Compound  Space group  Functional  Result
P2O5  Fdd2  DFT-HSE06  static εr 4.5
barium palladium hydride (Ba₂PdH₆)  Fmmm  DFT-r2SCAN  density 4.66 g/cm^3; energy relative to competing phases 46 meV atom⁻¹; E_coh 2.99 eV per atom